| crystal | space group | case | functional | result |
|---|---|---|---|---|
| Na2Po | Fm-3m | - | r2SCAN+rVV10 | ΔE_f -0.94 eV atom⁻¹ |
| AgTaO3 | R-3c, No. 167 | - | the study of doping limits (r2SCAN, against HSE06's band edges) | E_F − E_V at the p-type doping limit 0.95 eV; n-type doping limit below the CBM 1.78 eV |
| Zn4Ga | P-3m1, No. 164 | face: (0 0 1) | r2SCAN | weighted surface energy of the Wulff shape 0.46 J/m^2; ECS flatness 1.34; degree of elongation of the equilibrium particle shape 1; sphericity Ψ of the equilibrium particle shape 0.88; formation energy at a particle size of 5 nm 0.105 eV atom⁻¹; proportion of the equilibrium crystal habit covered by {0001} faces 32 % |
| Si: silicon with 2 C and 1 F added, structure 6f2fc0 | - | - | r2SCAN | E_rel (start = 0) -4.14 eV |
| LiPbBr3 | R3c, No. 161 | - | G0W0@r2SCAN | calculated minimum direct gap minus fundamental gap from G0W0, excluding exciton binding 0.11 eV |
| KGeBr3 | R3c, No. 161 | interstitial H atom (H_{i}) | the study of a defect (r2SCAN+rVV10, against HSE06's band edges, with one trapped carrier's self-interaction removed) | defect formation energy for a midgap Fermi level, minimized over the allowed atomic chemical potentials 0.90 eV |
| RbScTe2 | R-3m, No. 166 | start: r²SCAN | G0W0@r2SCAN | lowest direct QP gap from one-shot GW starting from r2SCAN 2.78 eV; r2SCAN-based G0W0 direct–fundamental gap difference 0.62 eV |
| (10-13) MoNi2P3 surface | P-6m2, No. 187 | - | RPBE | activation barrier E_a for dissociating gaseous CO on the surface, calculated with the RPBE functional 1.19 eV; RPBE activation energy for CO* dissociation 2.37 eV; CO dissociation TS energy (RPBE) 1.19 eV; DFT-RPBE adsorption energy E_ad of molecularly adsorbed CO -1.18 eV; RPBE dissociative adsorption energy of CO (adjacent fragments) -0.51 eV |